Calculations on hexagonal PdCo in P6̄m2, No. 187 with r²SCAN yield a volume of 13 Å³/atom.
Calculations on monoclinic Ga₅Ni₄ in C2/m, No. 12 with PBE yield a volume of 13 Å³/atom.